| Formula | Symmetry | Theory | Result |
|---|---|---|---|
| MnCrTe2Cl | R3m | r2SCAN+rVV10 | ρ 5.26 g/cc; atomization energy per atom 3.48 eV atom⁻¹ |
| trigonal Na$_{2}$ZrBr$_{6}$ | P$\bar{3}$1m, #162 | rev-vdW-DF2 | cell volume per atom 29.9 A^3/atom |
| cubic Rh$_{2}$ZnIn | Fm$\bar{3}$m, #225 | phonons alone in r2SCAN, at 300 K | electron mean free path λ at 300 K (r2SCAN) 39.5 nm |
| cubic KCaIrH$_{6}$ | F$\bar{4}$3m, #216 | vdW-DF3-opt2 | cell volume per atom 11.5 A^3/atom |